Calculated properties

crystal	symmetry	case	functional	remark	result
amorphous In-Ga-Zn-O (In:Ga:Zn = 1:3:2)	-	interstitial H (charge 0; as H on metal; nearest metals Zn at 1.6 Å, In at 2.2 Å, Ga at 2.5 Å, Ga at 3.1 Å and Ga at 3.2 Å)	HSE06	not checked against measurements; a learned potential made the glass; the structure isn't a minimum in HSE06	energy relative to the mean of the two neighbouring charge states (positive if this form is never stable, counting only the hydride at -1) 3.16 eV
the gas-phase oxidative addition Rh(hfac)(CO)2 + N2H4 → Rh(hfac)(NH2)2(CO)2	-	hfac: hexafluoroacetylacetonate	PW6B95-D3(BJ)//ωB97X-D3(BJ)	the same calculation in ωB97M-V missed its lab check on activation energies; spin-contaminated	activation enthalpy at 298 K (from separated reactants, singlet path) 186.2 kJ/mol
Si cluster model SiH(SiH₃)F-H undergoing Si-H oxidation by H₂O₂ in water	-	stepwise oxidation mechanism, 3 additional explicit waters, etchant concentration 1 mol/L	DLPNO-CCSD(T)/CBS//B3LYP-D4 plus ωB97M-V/SMD solvation	this method missed its lab check	Gibbs energy barrier at 25 °C (largest rise from the reactants or any minimum reached first) 110.6 kJ/mol; log10 of the Eyring rate per bond in s⁻¹ (25 °C, 1 mol/L of etchant) -6.6
a-HfO₂ (6.7 OH/nm²)	-	F atom (bonded to Si, and to Hf of the surface) of intact adsorbed SiMe3F, surface coverage 0.84 nm⁻²	PBEsol ΔSCF on r²SCAN+rVV10 geometries	not checked against measurements; one small patch, and a learned potential made the glass	core-level F 1s binding-energy shift (relative to F bonded to Si in gaseous SiMe3F) -0.40 eV
Mg in fcc Rh: grain-boundary diffusion, Σ9 (221)[1-10] symmetric tilt	-	-	GGA-PBEsol	the same calculation in r2SCAN missed its lab check	energy of the substitutional Mg above the most stable state of Mg there 0.00 eV; energy of the pair of substitutional Mg and a vacancy on Rh sites above the most stable state of Mg there 0.50 eV; energy of the Mg interstitial or interstitialcy above the most stable state of Mg there 1.94 eV
α-cristobalite SiO₂(101) surface with 4.9 single silanol groups per nm²	-	band of the Si-O stretch of OH bonded to Si (mixed with the bend of OH bonded to Si; motion of the slab's own bonds; the higher in wavenumber of 2 such; 2 modes per cell) at the reacting site after the step O-H* + Hf(MeCp)2Me(OMe) → O-Hf(MeCp)2Me* + MeOH, cell area 1.6 nm²	rev-vdW-DF2	not checked against measurements; the product may have lower forms	infrared intensity (per cell, field normal to the surface) 3.0 km/mol
bilayer of α-In2Se3-type In2S3 (fourfold side up) on α-In2Se3-type In2S3 (fourfold side down) midway between AbBcA BaCcB and AbBcA CbAaC stacking	-	under +2% biaxial strain, stacking listed bottom to top, anions in uppercase	HSE06-D3(BJ) on r²SCAN+rVV10 geometries	not checked against measurements; sensitive to the layer spacing, which this method didn't relax	energy relative to AbBcA BaCcB stacking 35.95 meV per unit cell
c-boron nitride	-	interstitial B (Bᵢ), charge 0, C2v symmetry, local vibrational mode: the highest of 3, mainly a stretch of N-B	r²SCAN	-	harmonic wavenumber 1801 cm-1; harmonic wavenumber (¹⁰B in place of ¹¹B at the defect's B) 1849 cm-1; harmonic wavenumber (¹⁵N in place of ¹⁴N at an N 1.27 Å from the defect's B) 1774 cm-1
elementary step Ru(C2H5)Cp(CO)2* → Ru(C2H4)Cp(CO)2* + H* on the Ru(10-15) surface precovered with 8.9 NH species per nm²	-	surface cell area 1.69 nm²	harmonic transition-state theory on optB88-vdW//rev-vdW-DF2	the same calculation in rev-vdW-DF2 missed its lab check on clean surfaces' barriers; may be too fast, as any rise to the separated fragments isn't counted	log10 of the forward rate constant in s⁻¹ (200 °C) 4.9; log10 of the forward rate constant in s⁻¹ (300 °C) 6.2; log10 of the forward rate constant in s⁻¹ (400 °C) 7.1; log10 of the reaction probability per collision from the gas (300 °C, if the layer doesn't block it) -0.6
SiH(CH₃)₃* → SiH(CH₃)₂* + CH₃* on Mo(110) precovered with 5.3 Br atoms/nm²	-	surface cell area 1.12 nm²	r²SCAN+rVV10//rev-vdW-DF2	the same calculation in rev-vdW-DF2 missed its lab check on clean surfaces' barriers; the layer rearranges into a higher form than its reference, and a lower one may exist; only an estimate, as no saddle converged; it binds differently on the clean surface	energy of the transition state less that on the clean surface, both relative to the gas -0.01 eV
reaction TiCpCl3* + H* → TiCl3* + CpH* on Al-terminated Al3Ti(110) precovered with 17.1 H per nm²	-	surface cell area 1.4 nm²	RPBE//rev-vdW-DF2	the layer rearranges into a higher form than its reference, and a lower one may exist; the barrier may be too high, as the path starts above the reactants' lowest state; the search may have missed a lower arrangement of the layer; a lower path, on which other bonds change too, may exist; the path may rise further; only an estimate, as no saddle converged	activation barrier from the separately adsorbed reactants 3.43 eV
Ta(110) (clean surface)	-	ordered monolayer of the alkyne C6H10 (R-C≡CH → RCC* + ½ H2, R = butyl), molecular coverage 4.35 nm⁻², 1 per periodic cell	rev-vdW-DF2	this kind of calculation missed its lab check; such changes were mostly too negative	change in work function on coating -0.99 eV
Ir(111), with a quarter layer of O in fcc hollows (2×2)	-	band of the skeletal bend at CH bonded to two C and Ru (mixed with the antisymmetric Ru-C stretch of CH bonded to two C and Ru; the 3rd highest in wavenumber of 3 such; 2 modes per cell) at the reacting site after the step Ru(EtCp)2 → C14H17Ru* + H* (Ru(EtCp)2 dissociates at a C-H bond of an ethyl's CH3), cell area 1.0 nm²	r²SCAN+rVV10	the product may have lower forms	share of the named motion in the band 58 %
adsorbate-free Cu (111) facet	-	surface Cu atom (bonded to 9 Cu, and to C of the adsorbate; level with the adsorbate-free surface's top heavy atom; one of 2 alike) beside intact adsorbed 3-hexyne, surface coverage 0.67 nm⁻²	r²SCAN on r²SCAN+rVV10 geometries	-	Bader charge of Cu (ground state) 0.14 e; Bader charge of Cu (with the core hole, counting its charge) 0.62 e
Ni₃Si (trinickel silicide)	Pm-3m, cubic	interstitial Cl atom (Clᵢ), a further low-energy defect structure, host Ni shifted out of lattice positions, 6 Ni and 2 Si around the Cl atom, which lies 1.24 Å from the closest ideal Ni site	PBEsol on rescaled r²SCAN geometries	not checked against measurements; the small cell strains the interstitial, raising its energy	relative energy (above r2SCAN's most stable site, which has Cl next to 6 Ni; without zero-point energy) 0.02 eV
AlN (aluminium nitride)	-	O–Hf complex (ON–HfAl), charge +1, spin 1/2, about C1 symmetry, nucleus: Hf with 3 N at 1.99 to 2.10 Å and 1 O at 2.13 Å, part of the defect and with the most spin	PBEsol on HSE06 geometries	-	net spin on the atom (in its Voronoi cell) 0.310 electrons
free-standing slab model of the anatase (I41/amd) TiO₂ (101) surface containing 6 cation layers	-	p(2×1), clean surfaces, 1 substitutional Ta at Ti sites with 1 N at O sites per 39 Å² cell, dopants in the surface cation layer	one-shot HSE06 on r²SCAN+rVV10 orbitals and geometries	not checked against measurements; one-shot gaps come out too wide in this compound; the k-mesh can miss a band edge	electron affinity (face near the dopants) 4.18 eV; electron affinity (far face) 4.27 eV; theoretical band gap (counting any surface states) 3.8 eV
cleavage of the Ti–O bond by HCl in water for the Ti(OH)₂F-OTi(OH)₃ cluster model of TiO₂	-	with 3 extra waters treated explicitly, 1 mol L⁻¹ preassembled etchant, metal first coordinates the incoming group	ωB97M-V/C-PCM//B3LYP-D4	this method missed its lab check; includes the metal's uptake of water; the metal may hold too few waters; forms with a further bridge, which can be much lower, were left out	Gibbs energy of the reactant complex relative to the separated reactants (25 °C) -59.5 kJ/mol; Gibbs energy of the first transition state relative to the separated reactants (Ti-Cl forms, 25 °C) -13.1 kJ/mol; Gibbs energy of the intermediate relative to the separated reactants (with the bond whole and a new group other than water on the metal, 25 °C) -51.0 kJ/mol; Gibbs energy of the second transition state relative to the separated reactants (Ti-O breaks, 25 °C) -1.5 kJ/mol; Gibbs energy of the product complex relative to the separated reactants (25 °C) -31.7 kJ/mol
Co (cobalt metal)	Fm-3m, cubic	free-standing (100) slab, 2.94 nm thick,, 17-layer slab at 300 K, current in the [011] direction, from site projections within atomic spheres	GGA-PBEsol	a lower magnetic state may have been missed	share of the ballistic conductance (layer 1 from the top) 6.3 %; share of the ballistic conductance (layer 2 from the top) 5.5 %; share of the ballistic conductance (layer 3 from the top) 5.8 %; share of the ballistic conductance (layer 4 from the top) 5.6 %; share of the ballistic conductance (layer 5 from the top) 5.9 %; share of the ballistic conductance (layer 6 from the top) 5.8 %
amorphous Ga-Zn oxide (Ga:Zn = 5:1)	-	Ga atom (bonded to 4 O; 2.94 Å from the defect) at interstitial H (charge -1; as H on metal; nearest metals Ga at 1.5 Å, Zn at 2.1 Å, Ga at 2.5 Å, Ga at 2.8 Å and Ga at 2.9 Å)	LAK on r²SCAN geometries	such values missed their lab check; a learned potential made the glass; usually not the lowest form at this charge	quadrupole coupling C_Q of ⁷¹Ga -15.1 MHz
S migration along the N-terminated Cu(111)/TiN(111) coincidence interface	-	4:3 heterointerface supercell, azimuthal angle 30°, misfit strain of -2.4% and -2.4% accommodated in TiN	GGA-PBEsol	the same calculation in r2SCAN missed its lab check; an idealized interface	energy of the substitutional S above the most stable state of S there 0.00 eV; energy of the pair of substitutional S and a vacancy on Cu sites above the most stable state of S there 0.07 eV
gaseous Ge(NH2)(dmamp)	-	name: amido(1-dimethylamino-2-methyl-2-propoxo)germanium	ωB97X-D3(BJ)	-	Hirshfeld charge on the Ge atom 0.20 e; Hirshfeld charge on the amido ligand -0.17 e; Hirshfeld charge on the 1-dimethylamino-2-methyl-2-propoxo ligand -0.04 e
amorphous indium zinc oxide with an atomic In:Zn ratio of 5:1	-	In atom (bonded to 6 O; 2.80 Å from the defect) at interstitial H (charge -1; as H on metal; nearest metals In at 1.8 Å, In at 2.1 Å, In at 2.8 Å, In at 3.1 Å and In at 3.2 Å)	r²SCAN	such values missed their lab check, which had only other elements; a learned potential made the glass; usually not the lowest form at this charge	quadrupole coupling C_Q of ¹¹⁵In 171 MHz; field-gradient asymmetry η 0.62
orthorhombic Pca2₁ ZrO₂	-	(011) film at +2% in-plane biaxial strain, single-domain switching, polar and nonpolar (spacer) layers trading places	r²SCAN	not checked against measurements	switching barrier 40.3 meV per formula unit; spontaneous polarization (half the charge switched along c) 44.9 μC/cm²
InF₃(01-12)	-	ligand transfer F* + HI → I* + HF, which hands I to a top In atom (originally bonded to 6 F), 1.17 nm² surface cell	r²SCAN+rVV10	this method missed its lab check on barriers	activation barrier (from the adsorbed state) 0.21 eV; transition-state energy (relative to the separated reactants) -0.24 eV; reverse barrier (from the adsorbed products) 0.91 eV
hydroxylated wurtzite ZnO(0001), with 5.6 bridging OH per nm²	-	ordered monolayer of the silanetriol C8H20O3Si (O-H* + R-Si(OH)3 → O-Si(OH)2R* + H2O, R = octyl), molecular coverage 3.7 nm⁻², 2 per periodic cell	rev-vdW-DF2	this kind of calculation missed its lab check; the polar slab has an unscreened field; such changes were mostly too negative; the silanes aren't cross-linked; protons moved, so the layer isn't quite the equation's product; includes a rearrangement of the surface	change in work function on coating (the step in the vacuum level, with no band bending) 2.15 eV
gas-phase protolysis TiHCpCl2 + H2 → TiH2CpCl + HCl	-	-	ωB97M-V//ωB97X-D3(BJ)	-	Eckart tunneling factor at the highest transition state (100 °C) 1; Eckart tunneling factor at the highest transition state (200 °C) 1; Eckart tunneling factor at the highest transition state (300 °C) 1; Eckart tunneling factor at the highest transition state (400 °C) 1
Pt diffusion along the coincidence interface of Rh(111) with Al-terminated α-Al2O3(0001)	-	matched at 3:1 surface cells, rotated by 30°, Al2O3 strained by -2.2% and -2.2%	r²SCAN	this method missed its lab check; an idealized interface; the cell's two interfaces act on each other across the thin layer	energy of the substitutional Pt above the most stable state of Pt there 0.00 eV; energy of the pair of substitutional Pt and a vacancy on Rh sites above the most stable state of Pt there 0.97 eV
wurtzite AlN alloyed with Be and Si at 8.33% and 8.33% of the cation sites, respectively	-	zero stress, single Al₄₀Be₄Si₄N₄₈ SQS, lowest-energy unconstrained switching path found, 48 f.u. reversed	r²SCAN+rVV10	not checked against measurements	switching barrier 77.8 meV per formula unit
β-Si₃N₄(0001) surface with 6.0 NH₂ groups and 6.0 NH groups per nm²	-	etch step (*N)2(*NH)SiF + HF(g) + H2O(g) → (*N)2SiF2···*NH2 + H2O(g) (HF adding across the Si-N back bond (to *NH), with H2O as the proton's relay; biaxially strained by +4%), 1.62 nm² surface cell	r²SCAN+rVV10	the saddle covers only part of the step	zero-point correction to the activation barrier (from the adsorbed state) -0.08 eV
the reaction Co(iPr-amd)* + H* → Co* + HiPr-amd* on Co/Si-terminated CoSi2(110)	-	HiPr-amd: N,N'-diisopropylacetamidine, iPr-amd: N,N'-diisopropylacetamidinate	harmonic transition-state theory on RPBE//rev-vdW-DF2	-	log10 of the forward rate constant in s⁻¹ (200 °C, per site at unit coverages) 3.3; log10 of the forward rate constant in s⁻¹ (300 °C, per site at unit coverages) 5.1; log10 of the forward rate constant in s⁻¹ (400 °C, per site at unit coverages) 6.4; log10 of the backward rate constant in s⁻¹ (300 °C, per site at unit coverages) 6.1
alpha-aluminum(III) oxide	-	Ge–C complex (GeAl–CAl), charge +1, spin 1/2, about C3 symmetry, nucleus: O with 4 Al at 1.84 to 1.97 Å, 2.57 Å from the atom with the most spin, mean of 3 alike	r²SCAN on HSE06 geometries	-	quadrupole coupling eQVzz/h of ¹⁷O 2.41 MHz; net spin on the atom (in its Voronoi cell) 0.018 electrons